DFT results

the gas-phase abstraction AlH(CH3)2 + CF3 → AlH(CH2)(CH3) + CHF3 was studied in ωB97X-D3(BJ), where its Hirshfeld charge on the Al in the first product equals 0.52 e, its C-H distance (new bond in the second product) equals 1.10 Å, its C-H Mayer bond order (new bond in the second product) equals 0.99 and its Hirshfeld charge on the C in the second product equals 0.21 e.